Th grain-boundary diffusion in fcc Ir along the Σ5 (310)[001] symmetric tilt boundary
functional: r²SCAN
remark: this method missed its lab check
segregation energy from the Ir lattice interior, most stable bulk site as reference (negative = stable segregation): -3.96 eV